DFT results

Calculations on AlB2-type vanadium diboride (P6/mmm, hexagonal) with LDA yield a DOS within ~0.4 eV of EF of 0.404 states/eV per atom. With PBEsol, we obtain for TaW3V4Ge4 (I4mm) a DOS within ~0.4 eV of EF of 0.702 states/eV per atom and a highest zone-center phonon frequency of the computed cell of 338.9 cm-1. With HSE06, we obtain for SnSb3 (Pmm2, orthorhombic) a DOS within ~0.4 eV of EF of 0.372 states/eV per atom. Calculations on Pt3Ru6NbTa2 (C2/m, monoclinic) (at a pressure of 8 GPa) with WC yield a DOS within ~0.4 eV of EF of 0.715 states/eV per atom. Calculations on InB5P3Sb3 (P3m1, trigonal) with LDA yield a DOS within ~0.4 eV of EF of 0.154 states/eV per atom. Calculations on Zr4Hf3TiGe4 (I-42m) with r2SCAN+SOC yield a DOS within ~0.4 eV of EF of 0.684 states/eV per atom. Calculations on In3Te2S2 (C2/m) with HSE06 yield a DOS within ~0.4 eV of EF of 0.201 states/eV per atom. Calculations on Sb4Al3PAs6 (R3m, rhombohedral) with optB86b-vdW yield a DOS within ~0.4 eV of EF of 0.146 states/eV per atom. With r²SCAN, we obtain for Al4W2Nb5Ti (I4mm, tetragonal) a DOS within ~0.4 eV of EF of 0.680 states/eV per atom, a highest zone-center phonon frequency of the computed cell of 336.1 cm-1 and a mixing enthalpy with respect to P4/mmm Ti3WAl2 and P4/mmm Nb3WAl2 of -2.476 meV/atom. Calculations on GaAlBa4Te8 (Pm, monoclinic) with HISS yield a DOS within ~0.4 eV of EF of 0.057 states/eV per atom. Calculations on MoRh2Cu (I4/mmm) with PBEsol (remark: doubtful: it relaxed to a cell whose proportions differ from the given one's by over 8%) yield a DOS within ~0.4 eV of EF of 0.637 states/eV per atom and a highest zone-center phonon frequency of the computed cell of 255.5 cm-1. With optB88-vdW, we obtain for Y6P3Te2S (C2/m, monoclinic) a DOS within ~0.4 eV of EF of 0.353 states/eV per atom and a mixing enthalpy with respect to R-3m Y2PTe and R-3m Y2PS of 30.57 meV/atom. With r2SCAN+D3(BJ), we obtain for Zr2TiPd3Zn6 (Imm2) a DOS within ~0.4 eV of EF of 0.417 states/eV per atom and a mixing enthalpy with respect to F-43m TiPdZn2 and F-43m ZrPdZn2 of -0.346 meV/atom. With SCAN+rVV10, we obtain for MoTiTe4 (Pmmn, orthorhombic) (constrained to the ZrMoTe4 lattice) a DOS within ~0.4 eV of EF of 0.650 states/eV per atom. With MS-B86bl, we obtain for In2CdAg3Pd3Pt3 (Cmm2, orthorhombic) a DOS within ~0.4 eV of EF of 0.287 states/eV per atom. With MS2, we obtain for AlNb2TaB8 (P6/mmm, hexagonal) a DOS within ~0.4 eV of EF of 0.242 states/eV per atom.